Computed values

When TiAu2 in I4/mmm (under biaxial strain of +2.4% in the (100) plane) is calculated with MACE-MPA-0 (machine-learned potential) (remark: without LO-TO splitting), the highest phonon wavenumber at q = 0 (without LO–TO splitting) is 187 cm⁻¹.